* Cs2 Mn1 O6 W1 (space group P6̄m2): r²SCAN+U V/N 18 Å³ per atom
* Be7 Co2 Si2 (space group P3m1): PBE density 4.04 g/cm^3, ΔE vs. competing phases 9 meV/atom, energy of cohesion 4.34 eV per atom, DOS at the Fermi level 0.08 per eV per atom
* Ni1 Pt4 Sb3 Sr1 (space group Cmcm): r²SCAN density 11.45 g/cm^3, ΔE vs. competing phases 76 meV/atom, energy of cohesion 4.62 eV per atom, DOS at the Fermi level 0.32 per eV per atom
* Fe2VS4 (space group P-1): r²SCAN maximum local magnetic moment 3.41 μB, μ0M 0.00 T, magnitude of the spin polarization at the Fermi level 0.0 %, E(lowest non-FM order) − E(FM) -119 meV per magnetic atom